Computed values

With optB88-vdW//r2SCAN+rVV10, we obtain for (cyclopentadienyl)tris(dimethylamido)hafnium adsorbed on a full inhibitor layer of CF3COOH (bound by CF3COOH + OH* → C2O2F3* + H2O; 4.2 per nm²), less one molecule per cell, on amorphous HfO2 surface with an OH density of 6.7 nm⁻² (simulation cell cross-section 1.19 nm²) (remark: not checked against measurements; one patch of a glass that a learned potential made) a non-dissociative adsorption energy (negative if bound) of -1.17 eV.
With rev-vdW-DF2//r2SCAN+rVV10, we obtain for H2 adsorbed on a full inhibitor layer of N,N-dimethylaniline (bound by PhNMe2 → C8H10N* + ½ H2; 2.0 per nm²) on bare W(110) surface (simulation cell cross-section 1.48 nm²) (remark: r2SCAN+rVV10 missed its lab check on layers' densities and losses) a non-dissociative adsorption energy (negative if bound) of -0.07 eV.
With r2SCAN+rVV10, we obtain for bis(acetylacetonato)dioxomolybdenum adsorbed on TiN(100) (clean surface) (simulation cell cross-section 1.78 nm²) (remark: not checked against measurements; crowded by its periodic images; the adsorbed molecule has a nearly broken bond) a non-dissociative adsorption energy (negative if bound) of -5.52 eV.